When an O atom (bonded to 1 In and 3 Ga at 1.85 to 2.50 Å) in In-Ga-O in the amorphous phase (In:Ga at. ratio 1:2) (defect-free, quenched sample 3) is calculated with r2SCAN with semicore states (remark: such values missed their lab check; a learned potential made the glass; the sign means little, as η is near 1), the ¹⁷O C_Q is -2.67 MHz.
We ran DFT-r2SCAN on a Cr atom occupying a Nb lattice site (Cr$_\text{Nb}$) in NbSi$_{2}$ [#180] and found that its Cr Bader charge is 0.61 e, its Cr magnetic moment is 1.64 Bohr magnetons, its relaxation volume ΔV$_{rel}$ is -6.3 Å³, its closest Cr-Si contact is 2.55 angstrom and its closest Cr-Nb contact is 3.25 angstrom.
We ran r2SCAN with HSE06 band edges on W on Be's site in wurtzite BeO [P63mc] (in the growth that favours it most, with chemical potentials relative to the elements of 0 eV for W and -2.8 eV for Be) (remark: an unsure finite-size correction; not checked against measurements) and found that its energy of formation for net charge +4 with the electron chemical potential at the VBM is -5.13 eV, its energy of formation for net charge +3 with the electron chemical potential at the VBM is -3.88 eV, its energy of formation for net charge +2 with the electron chemical potential at the VBM is -1.70 eV, its energy of formation for net charge -3 with the electron chemical potential at the VBM is 32.15 eV and its energy of formation for net charge -4 with the electron chemical potential at the VBM is 40.99 eV.
We ran DFT-r2SCAN on an O atom (bonded to 2 In and 2 Zn; 3.52 Å from the defect) at interstitial H (charge +1; as a hydroxyl; nearest metals Zn at 2.4 Å, In at 2.6 Å, Zn at 2.8 Å, In at 2.9 Å and In at 2.9 Å) in In-Zn-O in the amorphous phase (In:Zn at. ratio 2:1) (remark: not checked against measurements; a learned potential made the glass; without the cell's charged background, about 0.2 eV higher per unit of positive charge; with the core hole its sign may differ) and found that its initial-state O 1s core-level binding energy shift relative to the O average in the defect-free film is 0.32 eV and its defect-induced initial-state shift in the O 1s binding energy of the same atom is 0.18 eV.
When extra O atom at an interstitial site near the amorphous HfO$_{2}$/amorphous Al$_{2}$O$_{3}$ interface (0.9 Å into the amorphous HfO2 from interface 1, bonded to 1 Hf + 1 O at charge +2, bonded to 2 Al + 1 Hf at charge -2) is calculated with DFT-r2SCAN (remark: one site in one model; includes a wider rearrangement of the stack; not converged with the cell's size; its depth differs with its charge; the same calculation in HSE06 missed its lab check), the defect effective U parameter centered on charge state 0 is 0.20 eV and the defect effective U parameter centered on charge state -1 is -0.41 eV.
We ran DFT-r2SCAN on C on Si's site next to Zn on Si's site in diamond cubic Si [Fd-3m] (in its lowest form at each charge) and found that its algebraically smallest eigenvalue of P$_{ij}$, the elastic dipole tensor, in the -1 charge state with E$_{F}$ at the valence-band edge (positive if the crystal expands) is -19.2 eV, its P$_{2}$ (principal elastic dipole components ordered P$_{1}$ ≤ P$_{2}$ ≤ P$_{3}$, positive = expansive), q = -1, E$_{F}$ = E$_{VBM}$ is -12.4 eV and its maximum principal elastic dipole, charge -1, E$_{F}$ − E$_{VBM}$ = 0 (positive for expansion) is -9.3 eV.
We ran DFT-r2SCAN on an N dangling bond (backed by two Si) near the interface of Si$_{3}$N$_{4}$ on Si(001) (0.6 Å into the Si from interface 1) (remark: one site in one model; the same calculation in HSE06 failed its lab check) and found that its E(0/-1) − E$_{V}$, with E$_{V}$ of Si is 0.16 eV.
We ran r2SCAN-D4/SMD//B3LYP-D4 on the reaction of HF with In(OH)$_{2}$(H$_{2}$O)–OIn(OH)$_{2}$(H$_{2}$O) (model compound for In$_{2}$O$_{3}$) that cleaves the In–O linkage in aqueous solution (3 further explicit waters, etchant at 1 mol/L, a path on which the metal first binds the new group) (remark: this method missed its lab check; the change with temperature is unreliable; the metal has fewer neighbors than in many solids, so may react far more easily than its film; the metal may hold too few waters; ωB97M-V's barriers on metals are below measured ones; forms with a further bridge, which can be much lower, were left out) and found that its per-bond log10 TST rate (rate in s⁻¹) for 1 M etchant at T = 80 °C is 7.7.
When an In atom (bonded to 6 O; 3.06 Å from the defect) at interstitial H (charge +1; as a hydroxyl; nearest metals Zn at 2.5 Å, In at 2.6 Å, In at 2.7 Å, In at 2.9 Å and In at 3.1 Å) in In-Zn-O in the amorphous phase (In:Zn at. ratio 5:1) is calculated with DFT-r2SCAN (remark: such values missed their lab check, which had only other elements; a learned potential made the glass), the nuclear quadrupole interaction constant C_Q(¹¹⁵In) is -143 MHz and the η$_{Q}$ is 0.27.
When Mg on In's site next to Ti on In's site in bixbyite In2O3 [Ia-3] (charge +1, spin 1/2, on the In site with 6 O at a mean 2.18 Å and the In site with 6 O at a mean 2.19 Å, about C1 symmetry, nucleus: Ti with 6 O at 1.93 to 2.06 Å, part of the defect, 1.93 Å from the atom with the most spin) is calculated with PBEsol on HSE06 geometries (remark: transition-metal guests' couplings missed their lab check; a lower, rearranged state exists; the orbital term is left out, and may be large), the ⁴⁷Ti anisotropic hyperfine coupling b (A∥ = a + 2b) is 0.01 MHz.
We ran ωB97M-V//ωB97X-D3(BJ) on the gas-phase dissociation SbCl2(NEtMe) → SbCl2 + NEtMe (remark: not checked against measurements) and found that its bond dissociation energy D_0 is 2.35 eV.
We ran DFT-PBEsol on monoclinic (P21/c) Hf0.5Zr0.5O2 with Sr on 6.25% of the cation sites and Ta on 12.5% of the cation sites (stress-free, one quasi-random Hf13Zr13Ta4Sr2O64 cell) (remark: not checked against measurements) and found that its ⟨ε$_{∞}$⟩ is 5.18.
When zinc-blende-type AlN alloyed with Mg and Sn at cation fractions of 8.33% and 8.33%, respectively (stress-free, one quasi-random Al40Mg4Sn4N48 cell) is calculated with DFT (LDA) (remark: not checked against measurements), the relative energy with respect to the wurtzite phase is 28.2 meV per formula unit.
When the vacancy–Na complex (V$_\text{O}$–Na$_\text{Zn}$) in zincite (ZnO) (net spin 1 μB at charge 0 and 0 μB at charge -1) is calculated with HISS (remark: one charge is never the lowest (negative U); such values missed their lab check), the emission FWHM at 0 K for hole capture in charge state -1 is 0.43 eV.
We ran B3LYP-D4/C-PCM on the first transition state in the aqueous cleavage of the Si-B bond of SiF3-BH3⁻ (a cluster model of boron-doped silicon) by water (3 further explicit waters, in pure water, associative path; at this point: Si-O forms and 2 H transfers) and found that its r(Si–B_leaving) is 2.008 angstrom, its imag. freq. (abs. value) is 370 cm-1, its Si-O distance (forming bond) is 1.834 angstrom and its ∠(incoming group···central atom–leaving group) is 96 °.
We ran r2SCAN+rVV10 on a Cl atom (bonded to 3 Pt of the surface) of the adsorbed product of the step WCl5 → WCl4* + Cl* on bare Pt(111) surface (coverage 0.94 per nm²) (remark: the program warned about the relaxation's electronic state; the product may have lower forms) and found that its minimum Cl–Pt bond distance to the substrate is 2.45 angstrom, its d$_{max}$(Cl–Pt) to the surface is 2.49 angstrom and its height above the topmost non-hydrogen atom of the adsorbate-free surface is 1.8 angstrom.
When an O atom (bonded to 1 In, 1 Ga and 2 Zn; 2.47 Å from the defect) at an O vacancy with one H 2.7 Å away (charge -1; as H on metal; the missing O was bonded to 2 In and 2 Zn; the metals nearest to the vacant site are In at 1.7 Å, Zn at 1.9 Å, In at 2.0 Å, Zn at 2.7 Å and Ga at 3.6 Å) in amorphous In-Ga-Zn oxide (In:Ga:Zn = 5:1:6) is calculated with HSE06 on r2SCAN geometries (remark: such values missed their lab check; a learned potential made the glass; it may ionize in a larger cell; metals trap two of the electrons, and in HSE06 such forms are almost never as stable as charge +1), the ¹⁷O C_Q is 1.47 MHz.
When an O atom (bonded to 1 In and 3 Ga; 3.08 Å from the defect) at interstitial H (charge +1; as a hydroxyl; nearest metals Ga at 2.5 Å, In at 2.6 Å, Ga at 2.6 Å, Ga at 2.7 Å and In at 2.8 Å) in In-Ga-O in the amorphous phase (In:Ga at. ratio 1:5) is calculated with DFT-r2SCAN (remark: such values missed their lab check; a learned potential made the glass), the ¹⁷O C_Q is 3.04 MHz and the η$_{Q}$ is 0.35.
When an O atom (bonded to 2 In and 2 Zn; 3.30 Å from the defect) at an O vacancy (charge 0; the missing O was bonded to 2 In and 2 Zn; nearest metals In at 1.5 Å, Zn at 1.9 Å, Zn at 2.4 Å, In at 2.5 Å and Zn at 2.9 Å) in In-Zn-O in the amorphous phase (In:Zn at. ratio 1:2) is calculated with DFT-r2SCAN (remark: not checked against measurements; a learned potential made the glass; includes a lasting rearrangement of the glass; with the core hole its sign may differ), the initial-state O 1s core-level binding energy shift relative to the O average in the defect-free film is -0.42 eV and the defect-induced initial-state shift in the O 1s binding energy of the same atom is -0.27 eV.
We ran DFT-PBEsol on bismuth as a solute on the (110) face of Mo [#229] (unreconstructed, with the step along [1-11], on the vicinal (5 4 -1) surface with terraces 11.5 Å wide, one Bi per 8.1 Å of step, relative to Bi in place of a top-layer Mo atom in the terrace's middle) (remark: not checked against measurements; the guest largely left this site as it relaxed) and found that its substitutional site energy at a surface-layer Mo position at the step bottom is 1.40 eV.
We ran PBEsol on r2SCAN+rVV10 geometries on the short-circuited Mo(110)/Pca2_1-ZrO$_{2}$(001)/Mo(110) heterostructure (8 cation planes thick, bcc Mo strained to fit the film, abrupt single-domain model, polarization counted from cubic fluorite, with 1/2 O removed for each outermost cation at its top interface, polarized away from the top interface) (remark: not checked against measurements) and found that its change in electron barrier height at the top interface relative to the stoichiometric interface is -0.06 eV.
We ran DFT-r2SCAN on W at the Ir(111)/3C-SiC(111) coincidence interface with Si-terminated SiC (substituting on the most open Ir site, one solute atom per 0.77 nm², matched at 4:3 surface cells, rotated by 30°, SiC strained by 1.9% and 1.9%) (remark: not checked against measurements; an idealized interface, with no sites tried inside the SiC) and found that its solute segregation energy, referenced to a substitutional site in bulk Ir (negative values favour segregation) is 0.19 eV.
We ran RPBE on r2SCAN geometries on Fe migration by the interstitial mechanism in ZrC [Fm-3m] (remark: not checked against measurements) and found that its migration energy for three-dimensional diffusion is 0.90 eV and its transition-state solution energy of Fe, highest saddle, vs. elemental bulk Fe is 6.18 eV.
We ran r2SCAN+rVV10 on the band of the Si-O stretch of O bonded to two Hf and Si (one mode per cell) at the reacting site after the step SiCl4 → SiCl3* + Cl* on adsorbate-free ($\bar{1}$11) face of monoclinic-phase HfO$_{2}$ (1.3 nm² cell) (remark: such values missed their lab check in r2SCAN+rVV10; the product may have lower forms) and found that its harmonic vibrational frequency is 971 cm-1.
When a freestanding (100)-oriented film of rocksalt GaN (Fm-3m, 8 cation layers thick) (2×2 cell, with 3 H2O taken up on each face per 36 Å² cell) is calculated with PBEsol on r2SCAN+rVV10 geometries (remark: not checked against measurements; it may have no barrier to the lower form; sensitive to the arrangement of H; only metastable), the absolute difference in E$_{vac}$ between the top and bottom surfaces is 0.01 eV.
We ran optB88-vdW on rev-vdW-DF2 geometries on an ordered monolayer of the thiol C6HF5S (R-SH → RS* + ½ H2, R = pentafluorophenyl) on clean tantalum (110) surface (3.72 molecules per nm², 2 per cell) (remark: not checked against measurements; a packing with broken molecules is lower, so the layer may not last) and found that its SAM formation energy per molecule vs the unfunctionalized surface and gas-phase precursor (negative if exothermic) is -3.05 eV.
When a N3≡Ga• dangling bond near the SiO$_{2}$/GaN polar-face interfaces (0.7 Å into the GaN from interface 1, the Ga face, (0001), of GaN against SiO2, total charge 0, reaction: among the atoms of Ga• + H2S, a step that breaks Ga-O, Ga-O and S-H and forms Ga-H and Ga-S) is calculated with DFT-HSE06 (remark: one path at one site in one model; a more direct path may be much lower; the top is that of the reactants' approach, before the bond breaks; more than one step, with one saddle converged; not checked against measurements), the E$_{a}$,fwd is 0.53 eV and the activation energy for the reverse reaction, E$_{a}$,r is 1.67 eV.
We ran DFT-HSE06 on La on Hf's site next to P on Si's site in HfSiO4 [I41/amd] (in its lowest form at each charge) (remark: not checked against measurements) and found that its ΔV$_{rel}$ (q = +1, E$_{F}$ = E$_{V}$) is 14.9 Å³ and its relaxation volume for q = +1, E$_{F}$ at the CBM is 18.8 Å³.
We ran r2SCAN molecular dynamics on the recoil ejection of SiCl from the surface of dimerized Si$_{0.5}$Ge$_{0.5}$(100) (2×1) with one Cl adsorbed on every dimer atom (kick 25° from the outward normal at a random open azimuth to the group SiCl as a whole, which has 3 Si-Ge bonds to the surface and whose Si lies 2.03 Å below the highest atom, 1.22 nm² cell at 0 K) (remark: not checked against measurements) and found that its estimated kinetic energy of outward center-of-mass motion of escaped SiCl for a recoil of 7.851 eV is 0.36 eV and its estimated kinetic energy of outward center-of-mass motion of escaped SiCl for a recoil of 8.998 eV is 1.51 eV.
When adsorbed Ni(PF$_{3}$)$_{4}$ on NiSi(111) (mixed Ni/Si termination, CH$_{3}$ precoverage 3.9 nm⁻²) (1.54 nm² cell) is calculated with RPBE//rev-vdW-DF2 (remark: the same calculation in rev-vdW-DF2 missed its lab check on clean surfaces), the adsorption energy E$_{ads}$ (negative = bound) is 0.26 eV and the change in adsorption energy relative to the clean surface (positive = weaker binding) is 0.01 eV.
We ran optB86b-vdW on a bilayer of WSiGeN4 (N-Ge-N-W-N-Si-N from the bottom) on WSi2N4 in AbBcBbA BaAcAaB stacking (sites lettered from the bottom, anions in capitals, strained to a common lattice) (remark: not checked against measurements) and found that its vacuum-aligned VBM (upper-side vacuum) is -4.614 eV and its conduction band edge E$_{c}$ relative to the vacuum level on the upper side is -3.363 eV.
When the Ta–O complex (Ta$_\text{Mo}$–O$_\text{S}$) in 2H-MoS$_{2}$ [#194] (2H polytype, at the measured lattice, charge -1, atom: O with 1 Ta at 2.06 Å and 2 Mo at 2.08 Å, part of the defect) is calculated with HSE06 ΔSCF on r2SCAN geometries (remark: such values missed their lab check), the O 1s core-level binding energy shift relative to substitutional O on the S site in charge state 0 is -0.53 eV.